Calculated properties

When the (100) surface plane of tetragonal Ir8Fe in I4/mmm, No. 139 (film thickness 8.1 Å) is calculated with GGA-PBEsol, the density of states within about 0.2 eV of the Fermi level is 1.184 states/eV per atom, the spin polarisation near the Fermi level is -1.29 % and the largest spin moment on one atom is 2.279 μB. When the (110) surface plane of tetragonal ZrHf2C3 in I4/mmm, No. 139 (film thickness 9.3 Å) is calculated with GGA-PBEsol, the density of states within about 0.2 eV of the Fermi level is 0.169 states/eV per atom. We ran HSE on the (101) surface plane of tetragonal Ga2Co4Mn2C in I4/mmm, No. 139 (film thickness 4.2 Å) and found that its density of states within about 0.2 eV of the Fermi level is 0.260 states/eV per atom, its spin polarisation near the Fermi level is 14.59 % and its largest spin moment on one atom is 3.563 μB. When the (111) surface plane of cubic Cd3Zr in Pm-3m, No. 221 (film thickness 7.5 Å) is calculated with DFT-LDA, the density of states within about 0.2 eV of the Fermi level is 1.058 states/eV per atom.